Calculated properties

Formula; Case; Method; Average Z*_Born(La) [e]; Average Z*_Born(Zr) [e]; Average Z*_Born(Sc) [e]; Average Z*_Born(O) [e]
monoclinic (P21/c) ZrO2 with La on 6.25% of the cation sites, Sc on 6.25% of the cation sites and compensating vacancies on 3.12% of the O sites; stress-free, one quasi-random Zr28La2Sc2O62 cell; r²SCAN+rVV10; 4.26; 5.25; 3.94; -2.63